Crystal & Space group & Case & experiment & Method & Remark & IP [eV] \\
\hline
MgS$_2$ & Pa$\bar{3}$ & (001) surface, 12.1 Å thick film & - & DFT (PBEsol) & - & 5.56 \\
AuSnSbTe$_3$ & P2$_1$/m & (010) surface, 6.4 Å thick film & - & vdW-DF2 & - & 4.91 \\
Cu$_2$ZrS$_3$ & - & neutral vacant sulfur site (next to 2 Cu and 2 Zr) in a sheet, supercell size: 36 atoms & - & DFT (LDA) & - & 5.51 \\
K$_3$BAs$_2$ & C2/c & (110) surface, 6.3 Å thick film & - & DFT (r2SCAN) & - & 3.01 \\
14H-PbI2 & P3m1 & sheet, 1 layer & - & HISS & - & 7.18 \\
KNOF$_2$ & Pnma & (100) surface, 6.9 Å thick film & - & DFT (r2SCAN) & - & 6.84 \\
GaAl3P3As & P3m1 & (11-20) surface, 5.8 Å film & - & DFT (r2SCAN) & - & 5.90 \\
GaAl3N3As & P3m1 & (11-20) surface, 8.2 Å film & - & v2-sregTM & - & 4.32 \\
Ge3SeTe2 & P3m1 & (11-20) surface, 10.2 Å film & - & DFT (r2SCAN) & - & 4.98 \\
ordered AuBr$_{0.5}$I$_{0.5}$ & - & two-dimensional crystal & - & DFT (PBEsol) & doubtful & 4.71 \\
LiFeCl$_4$ & I$\bar{4}$ & (100) surface, 5.6 Å thick film & - & hybrid DFT (HSE06) & - & 8.93 \\
Ca$_3$CrN$_3$ & Cmcm & (001) surface, 12.5 Å thick film & - & r2SCAN+rVV10 & doubtful & 3.15 \\
Ca2AlBiO6 & P21/c & (010) surface, 11.1 Å film & - & DFT (r2SCAN) & - & 6.11 \\
ordered In$_{0.5}$Ga$_{0.5}$S & P2$_1$/m & (010) surface, 11.0 Å thick film & - & HISS & - & 5.34 \\
IrSF & P3m1 & two-dimensional crystal, number of layers: 1 & - & rev-vdW-DF2 & doubtful & 5.86 \\
Sb$_2$SeTe$_2$ & P$\bar{1}$ & two-dimensional crystal, number of layers: 1 & - & rVV10 & - & 5.31 \\
NiPS & Pca2$_1$ & (110) surface, 7.7 Å thick film & - & HSE12s & - & 5.55 \\
CsNaPtAs$_2$ & Cmcm & (100) surface, 10.2 Å thick film & - & DFT (r2SCAN) & - & 1.91 \\
Na$_4$AgI$_5$ & R$\bar{3}$m & (11$\bar{2}$0) surface, 6.7 Å thick film & - & DFT (r2SCAN) & - & 5.14 \\
MgZn2O3 & P-3m1 & (11-20) surface, 4.5 Å film & - & HISS & - & 5.70 \\
TlNO$_2$ & P3$_1$21 & (10$\bar{1}$0) surface, 11.1 Å thick film & - & DFT (r2SCAN) & - & 5.51 \\
Cs$_2$PdH$_2$ & Pnnm & (001) surface, 10.8 Å thick film & - & mTASK & - & 2.26 \\
ordered PtS$_{1.5}$Se$_{0.5}$ & P2/m & two-dimensional crystal, 2 ML & - & DFT (r2SCAN) & - & 5.75 \\
NiAs-type BaO & - & (11$\bar{2}$0) surface, 3.7 Å thick film & BaO (Fm-3m): ionisation energy 5 eV (photoemission threshold) & DFT (PBEsol) & - & 2.11 \\
PdCrO4 & I41md & (110) surface, 6.7 Å film & - & MGGAC & - & 6.91 \\
NaBeP & P4/nmm & (100) surface, 9.4 Å thick film & - & DFT (r2SCAN) & - & 3.81 \\
AgZn$_2$GaS$_4$ & I$\bar{4}$2m & (100) surface, 13.7 Å thick film & - & HISS & - & 7.22 \\
Mg$_2$ZnO$_3$ & Cmmm & (010) surface, 12.7 Å thick film & - & DFT (PBEsol) & - & 4.48 \\
CuSO$_4$ & - & neutral vacant copper site in a sheet, supercell size: 24 atoms & - & DFT (LDA) & - & 7.98 \\
InAlPSb & P3m1 & (11$\bar{2}$0) surface, 10.6 Å thick film & - & hybrid DFT (HSE06) & - & 5.13 \\
LaVO$_4$ & P4/nbm & (100) surface, 11.5 Å thick film & - & DFT (PBEsol) & - & 7.01 \\
La$_2$S$_3$ & C2/m & (010) surface, 6.3 Å thick film & - & DFT (PBEsol) & - & 4.85 \\